{"formula": "short-circuited Pt(110)/wurtzite AlN(0001)/Pt(110) capacitor", "case": "idealized single-domain stack with sharp interfaces, film of 8 cation planes, its in-plane lattice imposed on cubic close-packed Pt", "xc": "r2SCAN+rVV10", "remark": "not checked against measurements; an electrode reconstructed", "out-of-plane polarization in the film's middle as a share of the bulk's [%]": 100}
{"formula": "the gas-phase dissociative electron attachment e⁻ + LuOCl → LuCl⁻ + O", "xc": "ωB97M-V//ωB97X-D3(BJ)", "remark": "not checked against measurements", "thermochemical threshold energy at 0 K [eV]": 5.23}